First-principles data

r²SCAN run on pyrochlore Ca₂Ru₂O₇ finished: energy gain of the most stable spin configuration, collinear or otherwise, over ferromagnetic alignment = 134 meV per magnetic atom
r²SCAN run on Sr2CdIrO6 [P21/c] finished: energy gain of the most stable spin configuration, collinear or otherwise, over ferromagnetic alignment = 18 meV per magnetic atom
r2SCAN+U run on MgFeCrO₄ [Imma] finished: energy gain of the most stable spin configuration, collinear or otherwise, over ferromagnetic alignment = 38 meV per magnetic atom